Calculated properties

With r²SCAN+U, we obtain for VTi2O6 (No. 58) a rms displacement along one axis at 0 K (Ti) of 0.041 Å, a rms displacement along one axis at 0 K (V) of 0.042 Å and a rms displacement along one axis at 0 K (O) of 0.053 Å.

Calculations on LiSrSb (Pnma) with r²SCAN+rVV10 yield a rms displacement along one axis at 0 K (Li) of 0.095 Å, a rms displacement along one axis at 0 K (Sr) of 0.045 Å and a rms displacement along one axis at 0 K (Sb) of 0.040 Å.